First-principles data

Compound; Space group; Theory; Result
orthorhombic Co2 Gd3 Ge3; Cmcm; DFT (r2SCAN); density of states at the Fermi energy 0.32 per eV per atom
monoclinic C16H16N2O4Zn; P2/c; r2SCAN+rVV10; "stiffness coefficient c44 6.6 GPa; stiffness coefficient c55 3.9 GPa; stiffness coefficient c66 4.1 GPa; stiffness coefficient c15 -1.4 GPa; stiffness coefficient c25 0.7 GPa; stiffness coefficient c35 -2.5 GPa"